DFT results

Calculations on orthorhombic Cs2Li3O4Y (space group Ibam, no. 72) with DFT-PBE yield a ρ of 4.18 g/cc, an energy above the convex hull of competing phases of 77 meV atom⁻¹ and an atomisation energy per atom of 4.24 eV atom⁻¹.